We ran r2SCAN on NaNbMoO6 (P21) and found that its magnetization M is 0.0 Bohr magnetons per atom.

When LiCoP2Se6 (R3) is calculated with r²SCAN+rVV10, the theoretical minimum direct energy gap is 1.27 eV.

When KTaO2Cl2 (P4/mmm) is calculated with r2SCAN, the volume per atom is 21 Å3/atom.

We ran r2SCAN on TiRe2 (P-3m1) and found that its charge-current spin polarization P_j (majority spin positive) is 0.0 %, its ω_p,min over all directions is 6.46 eV, its largest principal plasma frequency is 6.91 eV, its average resistivity–mean free path product is 8.0 10⁻¹⁶ Ω m², its best-axis ρλ product is 7.6 10⁻¹⁶ Ω m² and its resistivity scaling figure of merit ρ_0 × λ (worst axis) is 8.2 10⁻¹⁶ Ω m².

We ran r²SCAN+D4 on ordered GaBr1.5Cl0.5 (Cm) and found that its volume per atom is 31 Å3/atom.

When PbBi2Nb2S4 (R-3m) is calculated with r²SCAN+rVV10, the formation energy from the elements is -0.9 eV per atom.

When Li2MgPb (Fm-3m) is calculated with r2SCAN, the r2SCAN resistivity of a square wire of width 8 nm at room temperature is 36.5 μΩ-cm.

Experiment gives MgSiP2 (I-42d) a density of 2.29 g/cm³ (chalcopyrite, from lattice constants). When chalcopyrite MgSiP2 (I-42d) is calculated with r²SCAN+rVV10, the theoretical density is 2.29 g/cm3, the energy above the lowest-energy combination of other phases is -78 meV per atom and the cohesive energy per atom is 3.95 eV per atom.